DFT results

VClBr3 (Pmn21), at 2 GPa | r²SCAN+rVV10 | highest spin moment of any atom: 0.976 μ_B
CrAuSe₄ (No. 10) | r²SCAN+rVV10 | highest spin moment of any atom: 2.971 μ_B
BaRhAsO₆ (No. 149) | LDA | highest spin moment of any atom: 0.990 μ_B
FeCuC₅N₆O (No. 107) | PBEsol+U | highest spin moment of any atom: 0.743 μ_B
GdOF (R-3m) | PBEsol | highest spin moment of any atom: 6.864 μ_B
Sr₂MnSnO₆ (No. 87), +2.4% biaxial strain in the (001) plane, other dimensions held | HSE06 | highest spin moment of any atom: 2.783 μ_B | strain energy: 16.36 meV/atom | mean in-plane normal stress in the tension-positive convention: 8.597 GPa
BaSrCrTaO₆ (No. 216), at 6 GPa | HSE06 (remark: not the ground state) | highest spin moment of any atom: 2.549 μ_B
CuZn₂As₂O₈ (No. 2) | PBEsol+SOC | highest spin moment of any atom: 0.598 μ_B | maximum on-site orbital magnetic moment (absolute value): 0.094 μ_B